Simulation summary

Tl2Au2P2Se6 in C2/m, holes by r²SCAN + SOC (remark: The undoped crystal's own electrons and holes change the coefficient by 10 μV/K or more up to 10¹⁸ per cm³ at 900 K, and the second set's often at heavier doping and lower temperature too. Those values hang on the gap, and on giving electrons and holes the same relaxation time. r2SCAN usually makes a gap too narrow. HSE06 gives these bands a gap of 1.55 eV) -> 300 K Seebeck coefficient when doped to 1e+18 carriers per cubic centimeter 545 uV/K, 300 K Seebeck coefficient when doped to 1e+19 carriers per cubic centimeter 351 uV/K, 300 K Seebeck coefficient when doped to 1e+20 carriers per cubic centimeter 180 uV/K, 300 K Seebeck coefficient when doped to 1e+21 carriers per cubic centimeter 45 uV/K
Ag$_3$S$_8$Sc$_3$Zr in R$\bar{3}$m, No. 166, conduction electrons by HSE06 + SOC -> 300 K Seebeck coefficient when doped to 1e+18 carriers per cubic centimeter -595 uV/K, 300 K Seebeck coefficient when doped to 1e+19 carriers per cubic centimeter -399 uV/K, 300 K Seebeck coefficient when doped to 1e+20 carriers per cubic centimeter -220 uV/K, 300 K Seebeck coefficient when doped to 1e+21 carriers per cubic centimeter -104 uV/K
CaMg2As2 in P-3m1, holes by HSE06 + SOC -> 300 K Seebeck coefficient when doped to 1e+18 carriers per cubic centimeter 396 uV/K, 300 K Seebeck coefficient when doped to 1e+19 carriers per cubic centimeter 212 uV/K, 300 K Seebeck coefficient when doped to 1e+20 carriers per cubic centimeter 91 uV/K, 300 K Seebeck coefficient when doped to 1e+21 carriers per cubic centimeter 38 uV/K
HLiO$_3$PTl in C2, No. 5, p-type conduction by r²SCAN + SOC -> 300 K Seebeck coefficient when doped to 1e+18 carriers per cubic centimeter 735 uV/K, 300 K Seebeck coefficient when doped to 1e+19 carriers per cubic centimeter 537 uV/K, 300 K Seebeck coefficient when doped to 1e+20 carriers per cubic centimeter 340 uV/K, 300 K Seebeck coefficient when doped to 1e+21 carriers per cubic centimeter 152 uV/K
GaOPSr in P6$_3$mc, No. 186, p-type conduction by HSE06 + SOC -> 300 K Seebeck coefficient when doped to 1e+18 carriers per cubic centimeter 478 uV/K, 300 K Seebeck coefficient when doped to 1e+19 carriers per cubic centimeter 291 uV/K, 300 K Seebeck coefficient when doped to 1e+20 carriers per cubic centimeter 150 uV/K, 300 K Seebeck coefficient when doped to 1e+21 carriers per cubic centimeter 42 uV/K
Ba$_3$OSb$_2$ in Pbam, No. 55, conduction electrons by HSE06 + SOC -> 300 K Seebeck coefficient when doped to 1e+18 carriers per cubic centimeter -555 uV/K, 300 K Seebeck coefficient when doped to 1e+19 carriers per cubic centimeter -358 uV/K, 300 K Seebeck coefficient when doped to 1e+20 carriers per cubic centimeter -168 uV/K, 300 K Seebeck coefficient when doped to 1e+21 carriers per cubic centimeter -43 uV/K
BaCaS$_4$Si in P2$_1$/m, No. 11, conduction electrons by r²SCAN + SOC -> 300 K Seebeck coefficient when doped to 1e+18 carriers per cubic centimeter -473 uV/K, 300 K Seebeck coefficient when doped to 1e+19 carriers per cubic centimeter -278 uV/K, 300 K Seebeck coefficient when doped to 1e+20 carriers per cubic centimeter -109 uV/K, 300 K Seebeck coefficient when doped to 1e+21 carriers per cubic centimeter -29 uV/K
GeHfO$_4$ in I4$_1$/amd, No. 141, p-type conduction by r²SCAN + SOC -> 300 K Seebeck coefficient when doped to 1e+18 carriers per cubic centimeter 702 uV/K, 300 K Seebeck coefficient when doped to 1e+19 carriers per cubic centimeter 505 uV/K, 300 K Seebeck coefficient when doped to 1e+20 carriers per cubic centimeter 312 uV/K, 300 K Seebeck coefficient when doped to 1e+21 carriers per cubic centimeter 151 uV/K
GeMg$_2$N$_4$Sn in Pmn2$_1$, No. 31, p-type conduction by r²SCAN + SOC -> 300 K Seebeck coefficient when doped to 1e+18 carriers per cubic centimeter 679 uV/K, 300 K Seebeck coefficient when doped to 1e+19 carriers per cubic centimeter 481 uV/K, 300 K Seebeck coefficient when doped to 1e+20 carriers per cubic centimeter 290 uV/K, 300 K Seebeck coefficient when doped to 1e+21 carriers per cubic centimeter 136 uV/K
monoclinic Bi$_4$O$_{12}$Ti$_3$, conduction electrons by r²SCAN + SOC -> 300 K Seebeck coefficient when doped to 1e+18 carriers per cubic centimeter -515 uV/K, 300 K Seebeck coefficient when doped to 1e+19 carriers per cubic centimeter -317 uV/K, 300 K Seebeck coefficient when doped to 1e+20 carriers per cubic centimeter -128 uV/K, 300 K Seebeck coefficient when doped to 1e+21 carriers per cubic centimeter -43 uV/K
ruarsite (AsRuS), p-type conduction by HSE06 + SOC -> 300 K Seebeck coefficient when doped to 1e+18 carriers per cubic centimeter 586 uV/K, 300 K Seebeck coefficient when doped to 1e+19 carriers per cubic centimeter 391 uV/K, 300 K Seebeck coefficient when doped to 1e+20 carriers per cubic centimeter 217 uV/K, 300 K Seebeck coefficient when doped to 1e+21 carriers per cubic centimeter 91 uV/K
F$_2$OPt in Pca2$_1$, No. 29, p-type conduction by r²SCAN + SOC (remark: The undoped crystal's own electrons and holes change the coefficient by 10 μV/K or more up to 10¹⁸ per cm³ at 600 K and up to 10²⁰ at 900 K, and the second set's often at heavier doping and lower temperature too. Those values, of which some even have their sign reversed, hang on the gap, and on giving electrons and holes the same relaxation time. r2SCAN usually makes a gap too narrow. HSE06 gives these bands a gap of 2.24 eV; The holes are so heavy that they may hop rather than move in bands, which the calculation assumes) -> 300 K Seebeck coefficient when doped to 1e+18 carriers per cubic centimeter 709 uV/K, 300 K Seebeck coefficient when doped to 1e+19 carriers per cubic centimeter 511 uV/K, 300 K Seebeck coefficient when doped to 1e+20 carriers per cubic centimeter 314 uV/K, 300 K Seebeck coefficient when doped to 1e+21 carriers per cubic centimeter 128 uV/K
InNaO$_6$Si$_2$ pyroxene, p-type conduction by r²SCAN + SOC -> 300 K Seebeck coefficient when doped to 1e+18 carriers per cubic centimeter 692 uV/K, 300 K Seebeck coefficient when doped to 1e+19 carriers per cubic centimeter 494 uV/K, 300 K Seebeck coefficient when doped to 1e+20 carriers per cubic centimeter 298 uV/K, 300 K Seebeck coefficient when doped to 1e+21 carriers per cubic centimeter 117 uV/K
antiferroelectric CNNa in Pmmn, No. 59, p-type conduction by HSE06 + SOC -> 300 K Seebeck coefficient when doped to 1e+18 carriers per cubic centimeter 688 uV/K, 300 K Seebeck coefficient when doped to 1e+19 carriers per cubic centimeter 489 uV/K, 300 K Seebeck coefficient when doped to 1e+20 carriers per cubic centimeter 293 uV/K, 300 K Seebeck coefficient when doped to 1e+21 carriers per cubic centimeter 111 uV/K
YPdAs in Pnma, holes by HSE06 + SOC -> 300 K Seebeck coefficient when doped to 1e+18 carriers per cubic centimeter 15 uV/K, 300 K Seebeck coefficient when doped to 1e+19 carriers per cubic centimeter 104 uV/K, 300 K Seebeck coefficient when doped to 1e+20 carriers per cubic centimeter 38 uV/K
SrAlB3O7 in Cmme, holes by HSE06 + SOC -> 300 K Seebeck coefficient when doped to 1e+18 carriers per cubic centimeter 644 uV/K, 300 K Seebeck coefficient when doped to 1e+19 carriers per cubic centimeter 447 uV/K, 300 K Seebeck coefficient when doped to 1e+20 carriers per cubic centimeter 260 uV/K, 300 K Seebeck coefficient when doped to 1e+21 carriers per cubic centimeter 122 uV/K
BaAg2GeSe2S2 in C2, electrons by HSE06 + SOC -> 300 K Seebeck coefficient when doped to 1e+18 carriers per cubic centimeter -378 uV/K, 300 K Seebeck coefficient when doped to 1e+19 carriers per cubic centimeter -202 uV/K, 300 K Seebeck coefficient when doped to 1e+20 carriers per cubic centimeter -74 uV/K, 300 K Seebeck coefficient when doped to 1e+21 carriers per cubic centimeter -33 uV/K
AsCa$_2$NZn in P2$_1$/m, No. 11, p-type conduction by r²SCAN + SOC (remark: The undoped crystal's own electrons and holes change the coefficient by 10 μV/K or more up to 10¹⁸ per cm³ at 900 K, and the second set's often at heavier doping and lower temperature too. Those values hang on the gap, and on giving electrons and holes the same relaxation time. r2SCAN usually makes a gap too narrow. HSE06 gives these bands a gap of 1.45 eV) -> 300 K Seebeck coefficient when doped to 1e+18 carriers per cubic centimeter 411 uV/K, 300 K Seebeck coefficient when doped to 1e+19 carriers per cubic centimeter 221 uV/K, 300 K Seebeck coefficient when doped to 1e+20 carriers per cubic centimeter 80 uV/K, 300 K Seebeck coefficient when doped to 1e+21 carriers per cubic centimeter 19 uV/K
Ca4PdO6 in R-3c, holes by HSE06 + SOC -> 300 K Seebeck coefficient when doped to 1e+18 carriers per cubic centimeter 734 uV/K, 300 K Seebeck coefficient when doped to 1e+19 carriers per cubic centimeter 537 uV/K, 300 K Seebeck coefficient when doped to 1e+20 carriers per cubic centimeter 342 uV/K, 300 K Seebeck coefficient when doped to 1e+21 carriers per cubic centimeter 163 uV/K
GeIn$_2$Se$_4$ in C2/m, No. 12, p-type conduction by HSE06 + SOC -> 300 K Seebeck coefficient when doped to 1e+18 carriers per cubic centimeter 488 uV/K, 300 K Seebeck coefficient when doped to 1e+19 carriers per cubic centimeter 292 uV/K, 300 K Seebeck coefficient when doped to 1e+20 carriers per cubic centimeter 123 uV/K, 300 K Seebeck coefficient when doped to 1e+21 carriers per cubic centimeter 42 uV/K
Ag$_2$Al$_2$Se$_3$Te in C2, No. 5, conduction electrons by r²SCAN + SOC -> 300 K Seebeck coefficient when doped to 1e+18 carriers per cubic centimeter -263 uV/K, 300 K Seebeck coefficient when doped to 1e+19 carriers per cubic centimeter -100 uV/K, 300 K Seebeck coefficient when doped to 1e+20 carriers per cubic centimeter -27 uV/K
AsO$_5$Ta in P4/n, No. 85, conduction electrons by HSE06 + SOC -> 300 K Seebeck coefficient when doped to 1e+18 carriers per cubic centimeter -488 uV/K, 300 K Seebeck coefficient when doped to 1e+19 carriers per cubic centimeter -293 uV/K, 300 K Seebeck coefficient when doped to 1e+20 carriers per cubic centimeter -123 uV/K, 300 K Seebeck coefficient when doped to 1e+21 carriers per cubic centimeter -55 uV/K
ZnBeTe2 in Pmn21, holes by r²SCAN + SOC -> 300 K Seebeck coefficient when doped to 1e+18 carriers per cubic centimeter 380 uV/K, 300 K Seebeck coefficient when doped to 1e+19 carriers per cubic centimeter 196 uV/K, 300 K Seebeck coefficient when doped to 1e+20 carriers per cubic centimeter 74 uV/K, 300 K Seebeck coefficient when doped to 1e+21 carriers per cubic centimeter 28 uV/K
OI-HfO$_2$, p-type conduction by r²SCAN + SOC -> 300 K Seebeck coefficient when doped to 1e+18 carriers per cubic centimeter 714 uV/K, 300 K Seebeck coefficient when doped to 1e+19 carriers per cubic centimeter 516 uV/K, 300 K Seebeck coefficient when doped to 1e+20 carriers per cubic centimeter 320 uV/K, 300 K Seebeck coefficient when doped to 1e+21 carriers per cubic centimeter 138 uV/K